Computed values

crystal  case  functional  HSE06 depth of the valence band maximum below the vacuum level [eV]  depth of the HSE06 conduction band minimum below the vacuum level [eV]
chalcopyrite BeGeP2  (110)-oriented surface  HSE06, as a correction to r2SCAN+rVV10  5.80  4.20